Calculated properties

[binary-encounter-Bethe (BEB) theory on G0W0 levels//ωB97X-D3(BJ)] gaseous SnH2Ph, name: dihydrido(phenyl)tin (remark: not checked against measurements): electron-impact ionization rate constant (Maxwellian EEDF, T_e = 2 eV) = 9.8e-16 m³/s, electron-impact ionization rate constant (Maxwellian EEDF, T_e = 3 eV) = 6.3e-15 m³/s, electron-impact ionization rate constant (Maxwellian EEDF, T_e = 5 eV) = 3.4e-14 m³/s, electron-impact ionization rate constant (Maxwellian EEDF, T_e = 10 eV) = 1.6e-13 m³/s
[binary-encounter-Bethe (BEB) theory on G0W0 levels//ωB97X-D3(BJ)] gaseous SrH, name: strontium monohydride (remark: not checked against measurements): electron-impact ionization rate constant (Maxwellian EEDF, T_e = 2 eV) = 4.3e-15 m³/s, electron-impact ionization rate constant (Maxwellian EEDF, T_e = 3 eV) = 1.5e-14 m³/s, electron-impact ionization rate constant (Maxwellian EEDF, T_e = 5 eV) = 4.4e-14 m³/s, electron-impact ionization rate constant (Maxwellian EEDF, T_e = 10 eV) = 1.1e-13 m³/s
[binary-encounter-Bethe (BEB) theory on G0W0 levels//ωB97X-D3(BJ)] gaseous RhCp(C2H4), name: (cyclopentadienyl)(ethylene)rhodium (remark: not checked against measurements): electron-impact ionization rate constant (Maxwellian EEDF, T_e = 2 eV) = 1.8e-15 m³/s, electron-impact ionization rate constant (Maxwellian EEDF, T_e = 3 eV) = 1e-14 m³/s, electron-impact ionization rate constant (Maxwellian EEDF, T_e = 5 eV) = 4.9e-14 m³/s, electron-impact ionization rate constant (Maxwellian EEDF, T_e = 10 eV) = 2.1e-13 m³/s
[binary-encounter-Bethe (BEB) theory on G0W0 levels//ωB97X-D3(BJ)] gaseous RuO2H, name: hydridodioxoruthenium (remark: not checked against measurements): electron-impact ionization rate constant (Maxwellian EEDF, T_e = 2 eV) = 1.3e-16 m³/s, electron-impact ionization rate constant (Maxwellian EEDF, T_e = 3 eV) = 1.3e-15 m³/s, electron-impact ionization rate constant (Maxwellian EEDF, T_e = 5 eV) = 9.2e-15 m³/s, electron-impact ionization rate constant (Maxwellian EEDF, T_e = 10 eV) = 5.2e-14 m³/s
[binary-encounter-Bethe (BEB) theory on G0W0 levels//ωB97X-D3(BJ)] gaseous SeMe, name: methylselenium (remark: not checked against measurements): electron-impact ionization rate constant (Maxwellian EEDF, T_e = 2 eV) = 4.3e-16 m³/s, electron-impact ionization rate constant (Maxwellian EEDF, T_e = 3 eV) = 2.8e-15 m³/s, electron-impact ionization rate constant (Maxwellian EEDF, T_e = 5 eV) = 1.5e-14 m³/s, electron-impact ionization rate constant (Maxwellian EEDF, T_e = 10 eV) = 6.6e-14 m³/s
[binary-encounter-Bethe (BEB) theory on G0W0 levels//ωB97X-D3(BJ)] gaseous RuH2(CO), name: carbonyldihydridoruthenium (remark: not checked against measurements): electron-impact ionization rate constant (Maxwellian EEDF, T_e = 2 eV) = 5.4e-16 m³/s, electron-impact ionization rate constant (Maxwellian EEDF, T_e = 3 eV) = 3.6e-15 m³/s, electron-impact ionization rate constant (Maxwellian EEDF, T_e = 5 eV) = 1.9e-14 m³/s, electron-impact ionization rate constant (Maxwellian EEDF, T_e = 10 eV) = 8.6e-14 m³/s
[binary-encounter-Bethe (BEB) theory on G0W0 levels//ωB97X-D3(BJ)] gaseous PtBr2(CO)2, name: dibromodicarbonylplatinum (remark: not checked against measurements): electron-impact ionization rate constant (Maxwellian EEDF, T_e = 2 eV) = 7.3e-16 m³/s, electron-impact ionization rate constant (Maxwellian EEDF, T_e = 3 eV) = 5.5e-15 m³/s, electron-impact ionization rate constant (Maxwellian EEDF, T_e = 5 eV) = 3.2e-14 m³/s, electron-impact ionization rate constant (Maxwellian EEDF, T_e = 10 eV) = 1.5e-13 m³/s
[binary-encounter-Bethe (BEB) theory on G0W0 levels//ωB97X-D3(BJ)] gaseous C2HF3, name: trifluoroethylene (remark: not checked against measurements): electron-impact ionization rate constant (Maxwellian EEDF, T_e = 2 eV) = 6.4e-17 m³/s, electron-impact ionization rate constant (Maxwellian EEDF, T_e = 3 eV) = 6e-16 m³/s, electron-impact ionization rate constant (Maxwellian EEDF, T_e = 5 eV) = 4.8e-15 m³/s, electron-impact ionization rate constant (Maxwellian EEDF, T_e = 10 eV) = 3.3e-14 m³/s
[binary-encounter-Bethe (BEB) theory on G0W0 levels//ωB97X-D3(BJ)] gaseous SiF3Cl, name: chlorotrifluorosilane (remark: not checked against measurements): electron-impact ionization rate constant (Maxwellian EEDF, T_e = 2 eV) = 3.5e-17 m³/s, electron-impact ionization rate constant (Maxwellian EEDF, T_e = 3 eV) = 5.2e-16 m³/s, electron-impact ionization rate constant (Maxwellian EEDF, T_e = 5 eV) = 5.3e-15 m³/s, electron-impact ionization rate constant (Maxwellian EEDF, T_e = 10 eV) = 3.9e-14 m³/s
[binary-encounter-Bethe (BEB) theory on Hartree-Fock orbitals with an ωB97M-V threshold] gaseous MoCl5(hmds), name: (bis(trimethylsilyl)amido)pentachloromolybdenum (remark: not checked against measurements): electron-impact ionization rate constant (Maxwellian EEDF, T_e = 2 eV) = 7.4e-16 m³/s, electron-impact ionization rate constant (Maxwellian EEDF, T_e = 3 eV) = 7e-15 m³/s, electron-impact ionization rate constant (Maxwellian EEDF, T_e = 5 eV) = 5.1e-14 m³/s, electron-impact ionization rate constant (Maxwellian EEDF, T_e = 10 eV) = 2.9e-13 m³/s
[binary-encounter-Bethe (BEB) theory on G0W0 levels//ωB97X-D3(BJ)] gaseous WCl3(OH), name: trichloro(hydroxo)tungsten (remark: not checked against measurements): electron-impact ionization rate constant (Maxwellian EEDF, T_e = 2 eV) = 5.2e-16 m³/s, electron-impact ionization rate constant (Maxwellian EEDF, T_e = 3 eV) = 3.9e-15 m³/s, electron-impact ionization rate constant (Maxwellian EEDF, T_e = 5 eV) = 2.5e-14 m³/s, electron-impact ionization rate constant (Maxwellian EEDF, T_e = 10 eV) = 1.3e-13 m³/s
[binary-encounter-Bethe (BEB) theory on G0W0 levels//ωB97X-D3(BJ)] gaseous HfCpBr3, name: tribromo(cyclopentadienyl)hafnium (remark: not checked against measurements): electron-impact ionization rate constant (Maxwellian EEDF, T_e = 2 eV) = 9.6e-16 m³/s, electron-impact ionization rate constant (Maxwellian EEDF, T_e = 3 eV) = 7.7e-15 m³/s, electron-impact ionization rate constant (Maxwellian EEDF, T_e = 5 eV) = 4.7e-14 m³/s, electron-impact ionization rate constant (Maxwellian EEDF, T_e = 10 eV) = 2.2e-13 m³/s
[binary-encounter-Bethe (BEB) theory on G0W0 levels//ωB97X-D3(BJ)] gaseous FeCl2(CO)3, name: tricarbonyldichloroiron (remark: not checked against measurements; a ground state's spin is unsure): electron-impact ionization rate constant (Maxwellian EEDF, T_e = 2 eV) = 4e-16 m³/s, electron-impact ionization rate constant (Maxwellian EEDF, T_e = 3 eV) = 3.3e-15 m³/s, electron-impact ionization rate constant (Maxwellian EEDF, T_e = 5 eV) = 2.2e-14 m³/s, electron-impact ionization rate constant (Maxwellian EEDF, T_e = 10 eV) = 1.2e-13 m³/s
[binary-encounter-Bethe (BEB) theory on G0W0 levels//ωB97X-D3(BJ)] gaseous FeOF2, name: difluorooxoiron (remark: not checked against measurements): electron-impact ionization rate constant (Maxwellian EEDF, T_e = 2 eV) = 3.3e-17 m³/s, electron-impact ionization rate constant (Maxwellian EEDF, T_e = 3 eV) = 4.6e-16 m³/s, electron-impact ionization rate constant (Maxwellian EEDF, T_e = 5 eV) = 4.6e-15 m³/s, electron-impact ionization rate constant (Maxwellian EEDF, T_e = 10 eV) = 3.3e-14 m³/s
[binary-encounter-Bethe (BEB) theory on G0W0 levels//ωB97X-D3(BJ)] gaseous SiO(OH), name: hydroxooxosilicon (remark: not checked against measurements): electron-impact ionization rate constant (Maxwellian EEDF, T_e = 2 eV) = 1.1e-16 m³/s, electron-impact ionization rate constant (Maxwellian EEDF, T_e = 3 eV) = 1e-15 m³/s, electron-impact ionization rate constant (Maxwellian EEDF, T_e = 5 eV) = 7.5e-15 m³/s, electron-impact ionization rate constant (Maxwellian EEDF, T_e = 10 eV) = 4.1e-14 m³/s
[binary-encounter-Bethe (BEB) theory on G0W0 levels//ωB97X-D3(BJ)] gaseous InMe3(PH3), name: trimethyl(phosphine)indium (remark: not checked against measurements): electron-impact ionization rate constant (Maxwellian EEDF, T_e = 2 eV) = 7.4e-16 m³/s, electron-impact ionization rate constant (Maxwellian EEDF, T_e = 3 eV) = 5.3e-15 m³/s, electron-impact ionization rate constant (Maxwellian EEDF, T_e = 5 eV) = 3.1e-14 m³/s, electron-impact ionization rate constant (Maxwellian EEDF, T_e = 10 eV) = 1.5e-13 m³/s